Calculated properties

With RPBE//rev-vdW-DF2, we obtain for MoOBr2 adsorbed on Mo/Si-terminated tetragonal MoSi2(110) (remark: the same calculation in rev-vdW-DF2 missed its lab check) a surface binding energy of the adsorbate, E_b (negative if bound) of -2.97 eV and a ΔE_f [Mo(s), HBr(g), H2O(g), H2(g) reference] of -2.56 eV.
Calculations on dichlorobis(cyclopentadienyl)hafnium adsorbed on Cu2O(100) model of the Cu native oxide, with 5.6 bridging OH sites per nm² (supercell area of 1.43 nm²) with HSE06-D3(BJ)//r2SCAN+rVV10 (remark: not checked against measurements) yield an adsorption energy of the intact molecule, negative when bound of -1.45 eV.
Calculations on ZrNi4P2 in P42/mnm (r2SCAN structure) with PBEsol + Boltzmann transport with a constant mean free path (remark: not checked against measurements) yield a transverse ordinary magnetoresistance Δρ/ρ_0 (three-axis mean, B × mean free path = 100 T·nm) of 1.8 %, a transverse ordinary magnetoresistance Δρ/ρ_0 (three-axis mean, B × mean free path = 1000 T·nm) of 44 %, an orbital Δρ_∥/ρ_0 averaged over three axes at Bℓ = 100 T·nm of 0.72 % and an orbital Δρ_∥/ρ_0 averaged over three axes at Bℓ = 1000 T·nm of 14 %.
With r2SCAN meta-GGA, we obtain for an H atom (neighbours In at 1.69 Å (which has 4 O); nearest O at 2.56 and 2.70 Å; H at 2.24 Å) at an O vacancy holding two H (charge 0; as two H on metals; the missing O was bonded to 2 In and 1 Ga; nearest metals In at 2.0 Å, Ga at 2.0 Å, In at 2.9 Å, Ga at 3.6 Å and Ga at 3.9 Å) in InGaZnO4 in the amorphous phase (remark: such values missed their lab check, which had only other elements; a learned potential made the glass; includes a lasting rearrangement of the glass) a ²H C_Q of 0.065 MHz and an asymmetry η_Q of the quadrupole coupling tensor of 0.04.
Calculations on the (6 -1 1) face of nickel monoaluminide in Pm-3m, #221 (unreconstructed, vicinal to Al-ended (100), lowest-energy edge termination in PBEsol at midway chemical potentials, whose least coordinated atom is Al with 7 neighbours, with 1 fewer Al atom per period than the crystal and its terraces would have) with LDA on rescaled PBEsol geometries (remark: not checked against measurements) yield a specific surface energy (chemical potentials midway between the pure elements' limits) of 2.3 J/m².
With r2SCAN+rVV10, we obtain for a free-standing (101) film of 8 cation layers cut from polar orthorhombic (Pca21) ZrO2 (polar axis c, at +1.5% biaxial strain, with 1 × (OH⁻ added on the positive face and H⁺ added on the negative face) per 38 Å² cell) (remark: not checked against measurements) an ECN of cation layer 1 from the P+ surface of 5.6, an ECN of cation layer 2 from the P+ surface of 6.2, an ECN of cation layer 3 from the P+ surface of 6.8, an ECN of cation layer 4 from the P+ surface of 6.7, an ECN of cation layer 5 from the P+ surface of 6.7 and an ECN of cation layer 6 from the P+ surface of 6.7.
With PBE0-D3(BJ)/SMD//B3LYP-D4, we obtain for the hydrolytic breaking of the Si-Si bond by aqueous acid (H3O⁺) in silicon modeled as the cluster Si(SiH3)2(OH)-SiH3 (reactants plus 3 explicit H2O, etchant conc. 1 M, direct non-adduct route) (remark: this method missed its lab check; probably too high, as the hydronium must stay beside the bond) a relative Gibbs energy of the pre-reactive complex (25 °C, separated reactants as zero) of 21.7 kJ/mol, a Gibbs free energy of the transition state (Si–O formation, Si–Si cleavage and 3 H transfers) relative to the separated reactants at 25 °C of 159.8 kJ/mol and a ΔG of the product complex vs. separated reactants (25 °C) of -28.6 kJ/mol.
With HSE06 hybrid DFT, we obtain for Ru on Ti's site in rutile TiO2 in P42/mnm (with the pure elements as reservoirs) (remark: a hybrid suits this metal reservoir poorly; not checked against measurements) a midgap formation energy of 6.56 eV, a defect charge state q (E_F at midgap) of 0.00 e, a formation energy E_f of the defect with charge +4 for a Fermi level at the top of the valence band of 3.74 eV, a formation energy E_f of the defect with charge +3 for a Fermi level at the top of the valence band of 3.90 eV, a formation energy E_f of the defect with charge +2 for a Fermi level at the top of the valence band of 4.38 eV and a formation energy E_f of the defect with charge +1 for a Fermi level at the top of the valence band of 4.96 eV.
Calculations on lone tantalum atom on a free-standing one-layer GaSe membrane with one missing Se atom in the top face with HSE06+rVV10 on r2SCAN+rVV10 geometries (remark: the same calculation in r2SCAN+rVV10 missed its lab check; the atom pulls one of the sheet's from its place) yield a binding energy at the most stable site, relative to the free atom (positive = bound) of 6.80 eV, a transition-state energy relative to the isolated atom, for passage through the sheet of -4.28 eV, an energy of the lowest-energy site referenced to the adatom on the pristine sheet of -5.52 eV and a relative energy of the pass-through transition state (zero: adatom on pristine sheet) of -3.01 eV.
With PBE0-D3(BJ)//ωB97X-D3(BJ), we obtain for WF2Cl3 → WFCl3 + F (gas phase) (remark: not checked against measurements) a BDE(0 K) of 4.50 eV.
With DFT (PBEsol), we obtain for tetragonal (P42/nmc) Hf0.5Zr0.5O2 with Gd on 18.8% of the cation sites and compensating vacancies on 4.69% of the O sites (stress-free, one quasi-random Hf13Zr13Gd6O61 cell) (remark: not checked against measurements; the tetragonal cell is distorted, and is tetragonal only on average; nearer to cubic than to tetragonal) a shortest cell edge in the pseudocubic setting of 5.132 Å, a length of the middle pseudocubic axis of 5.141 Å and a long-axis lattice parameter of the pseudocubic cell of 5.141 Å.
With ωB97X-D3(BJ), we obtain for the transition state of the gas-phase oxidative addition Ru(dmbd)(CO)2 + CH4 → RuH(dmbd)(CH3)(CO)2 (singlet path, step 2 of 2; dmbd: 2,3-dimethylbutadiene) a r_C–H (bond cleaved in the reaction) of 1.66 Å, a Mayer bond order of the reaction's scissile C–H bond of 0.26, a r(Ru–C) for the bond made in the reaction of 2.23 Å, a Mayer bond index of the Ru-C bond that the reaction creates of 0.71, a r(Ru–H) for the bond made in the reaction of 1.59 Å and a Mayer bond index of the Ru-H bond that the reaction creates of 0.64.
Calculations on layered hexagonal GaN (layers constrained to be planar) with 50% of all cations replaced by Sc, exclusively in alternate basal planes (σ = 0, Ga24Sc24N48 supercell) with r2SCAN+rVV10 yield an ECN of Sc of 4.7, a mean bond distance of Sc to its bonded neighbours of 2.095 Å, an ECN of Ga of 4.7, a mean bond distance of Ga to its bonded neighbours of 2.095 Å, an ECN of N of 4.7 and a mean bond distance of N to its bonded neighbours of 2.095 Å.
Calculations on the initial uptake of bis(2,4-dimethylpentadienyl)ruthenium after the inhibitor bis(dimethylamino)dimethylsilane (100 Pa; a layer with a one-molecule gap in each cell wherever it stays) on bare Ru(0001) versus amorphous Si3N4 with surface densities of 4.3 nm⁻² NH2 and 4.3 nm⁻² NH (precursor gas at 10 Pa) with transition-state theory on optB88-vdW//r2SCAN+rVV10 (no better than guessing on published processes) (remark: r2SCAN+rVV10 missed its lab check on sticking probabilities; first steps on ideal surfaces, not a film's selectivity; one patch of a glass that a learned potential made; the slab has a lower form; this approach missed its lab check on selectivity; uptake on Ru(0001) may be too high) yield an orders of magnitude by which uptake on Ru(0001) is faster than on Si3N4 at 150 °C of 10.4, an orders of magnitude by which uptake on Ru(0001) is faster than on Si3N4 at 250 °C of 7.9 and an orders of magnitude by which uptake on Ru(0001) is faster than on Si3N4 at 350 °C of 6.0.
With RPBE, we obtain for a Ti adatom on bare TaC(100) (unreacted with the surface) (remark: the same calculation in r2SCAN+rVV10 missed its lab check) an E_b = E_slab + E_atom − E_slab+atom of 3.35 eV.
With B2GP-PLYP-D3(BJ)//ωB97X-D3(BJ), we obtain for the gas-phase dissociative ionization e⁻ + InMe → In + CH3⁺ + 2 e⁻ (remark: not checked against measurements) a 0 K thermochemical limit for the reaction of 11.95 eV.
Calculations on the gas-phase abstraction CuI + SiH3 → Cu + SiH3I with ωB97X-D3(BJ) yield a ΔS‡(298 K, 1 bar) relative to separated reactants on the doublet surface of -135.0 J/(mol K) and a ZPE correction to the doublet barrier height measured from the isolated reactants of 7.8 kJ/mol.
Calculations on the first-order saddle point on the gas-phase ligand-exchange pathway from Co(CH2CHCH2)(CO)3 + Si2H6 to CoH(CO)3 + CH2CHCH2SiH2SiH3 (on the singlet surface) with ωB97X-D3(BJ) (remark: a structure keeps a stray imaginary mode) yield a breaking Co–C bond length of 2.30 Å, a Co-C Mayer bond order (breaking bond) of 0.37, a breaking Si–H bond length of 2.66 Å, a Si-H Mayer bond order (breaking bond) of 0.03, a r_Co–H (forming bond) of 1.48 Å and a Mayer bond order (MBO) of the Co–H bond being formed of 0.75.
With LAK on r2SCAN geometries, we obtain for an O atom (of a hydroxyl; neighbours Ga at 1.86 Å (which has 4 O), Zn at 1.93 Å (4 O); H at 0.994 Å; 0.99 Å from the defect) at interstitial H (charge -1; as a hydroxyl; nearest metals Ga at 2.4 Å, Zn at 2.6 Å, In at 2.8 Å, In at 2.9 Å and Ga at 3.2 Å) in amorphous multicomponent oxide with In, Ga and Zn cations in a mole ratio of 1:4:1 (remark: such values missed their lab check; a learned potential made the glass; metals trap two of the electrons, and in HSE06 such forms are almost never as stable as charge +1) a ¹⁷O quadrupolar coupling constant C_Q of 6.21 MHz and an asymmetry η_Q of the quadrupole coupling tensor of 0.46.
Calculations on an O atom (bonded to 4 In; 3.47 Å from the defect) at an O vacancy (charge 0; the missing O was bonded to 3 In; nearest metals In at 1.8 Å, In at 1.9 Å, In at 2.7 Å, Zn at 3.0 Å and Zn at 3.3 Å) in non-crystalline In-Zn oxide of metal composition In:Zn = 1:1 with HSE06 on r2SCAN geometries (remark: such values missed their lab check; a learned potential made the glass) yield a ¹⁷O quadrupolar coupling constant C_Q of -2.11 MHz.
Calculations on C on O's site next to a vacancy of O in monoclinic HfO2 in P21/c (charge 0, on the O site with 3 Hf at 2.04 to 2.14 Å and the O site with 4 Hf at 2.14 to 2.25 Å, atom: Hf with 5 O at 2.05 to 2.30 Å and 1 C at 2.08 Å, 2.1 Å from the defect) with HSE06 ΔSCF on r2SCAN geometries (remark: such values missed their lab check, which had only other elements; the frozen core may make Hf's shifts 10 to 20% too large) yield a Hf 4f binding energy shift with respect to the pristine bulk of -1.07 eV.
Calculations on the reaction CH2CHCHCH2* + O* → CH2CHCHCH* + OH* on Ru(10-15) with optB88-vdW//rev-vdW-DF2 (remark: not checked against measurements) yield a ΔE of reaction with adsorbates at infinite separation of 0.85 eV.
With optB88-vdW//rev-vdW-DF2, we obtain for the reaction MoCp2(NH)* + H* → MoCp(NH)* + CpH* on Mo/N-terminated β-Mo2N(001) (remark: the same calculation in rev-vdW-DF2 missed its lab check; the program warned about an electronic state; a lower path, on which other bonds change too, may exist) an E_a relative to separately adsorbed reactants of 1.42 eV.
Calculations on gaseous SOF4⁺ (doublet, cation of: thionyl tetrafluoride) with ωB97X-D3(BJ) yield a zero-point vibrational energy (ZPVE) of 0.484 eV, a harmonic wavenumber of the lowest-frequency vibration of 194 1/cm and a highest harmonic vibrational frequency of 1120 1/cm.
Calculations on an In atom (with a share of the trapped electrons; neighbours O at 2.15, 2.23, 2.24, 2.27 and 2.31 Å; nearest metal In at 2.79 Å; 1.99 Å from the defect) at an O vacancy (charge 0; the missing O was bonded to 3 In and 1 Ga; nearest metals In at 1.7 Å, In at 2.0 Å, Ga at 2.2 Å, In at 2.7 Å and Ga at 3.3 Å) in non-crystalline In-Ga oxide of metal composition In:Ga = 2:1 with r2SCAN meta-GGA (remark: a learned potential made the glass; includes a lasting rearrangement of the glass) yield an increase in s-electron count within the atomic sphere relative to the same atom without the defect of 0.10.
With optB88-vdW//r2SCAN+rVV10, we obtain for the reaction Mo(C6H6)2 → C12H11Mo* + H* (by C-H scission) at a full inhibitor layer of aniline (bound by aniline → C6H6N* + ½ H2; 2.6 per nm²) on clean Mo(110) (supercell area of 1.54 nm²) (remark: not checked against measurements; a structure isn't fully relaxed; an unconfirmed saddle; the inhibitors move aside, over an unknown barrier) a TS energy relative to separated reactants of 1.08 eV and a ΔE‡ shift of the TS level by the inhibitor (inhibited − uninhibited, best site on each) of 3.71 eV.
With scalar-relativistic r2SCAN, we obtain for a neutral C atom interacting with a neutral V atom in vacuum (putative electronic ground state) an energy of the next electron configuration found above the lowest at 1.4 Å separation of 0.48 eV.
With DD-RSH-CAM, we obtain for Ti_i in 2H-tungsten diselenide (remark: a lower state may be missing; this method missed its lab check) a highest stable defect charge state of 2 e and a lower end of the stable charge-state range of 0.00 e.
Calculations on Na_i in cubic boron arsenide (charge +1, defect conc. 1E20 cm-3, w/o free-carrier scattering) with HSE06 (partly with r2SCAN force constants) + T-matrix and Boltzmann transport (remark: the same calculation in r2SCAN missed its lab check on dopants that give free carriers) yield an average phonon-defect scattering rate at 1.5 THz due to force-constant changes only of 0.11 ns⁻¹, an average phonon-defect scattering rate at 2 THz due to force-constant changes only of 0.36 ns⁻¹, an average phonon-defect scattering rate at 3 THz due to force-constant changes only of 2.2 ns⁻¹, an average phonon-defect scattering rate at 4 THz due to force-constant changes only of 11 ns⁻¹, an average phonon-defect scattering rate at 6 THz due to force-constant changes only of 78 ns⁻¹ and an average phonon-defect scattering rate at 8 THz due to force-constant changes only of 83 ns⁻¹.
Calculations on the gas-phase reaction Se(iPr)2 → Se(iPr) + iPr with ωB97M-V//PBE0-D3(BJ) yield a bond dissociation enthalpy at 298 K of 258.9 kJ/mol, a free energy change ΔG for the reaction at 298 K, 1 bar of 198 kJ/mol, a free energy change ΔG for the reaction at 500 K, 1 bar of 156 kJ/mol and a free energy change ΔG for the reaction at 700 K, 1 bar of 114 kJ/mol.
Calculations on the ring species cyclo[CCH2CHCHCHCHCHCH] adsorbed on Si-terminated PtSi(011), axes ordered b < a < c with RPBE//rev-vdW-DF2 (remark: the same calculation in rev-vdW-DF2 missed its lab check) yield a formation energy relative to CH4(g) and H2(g) of 10.00 eV.
With RPBE-D3//r2SCAN+rVV10, we obtain for SiCl4 adsorption on clean Ia-3 In2O3(111) (coverage 0.56 per nm², reacted: split into SiCl3 (on O) and Cl (on In), 1 Si-Cl bond opened) (remark: not checked against measurements; other products may be lower) an energy of reactive adsorption from the gas phase, negative for exothermic adsorption of -2.66 eV.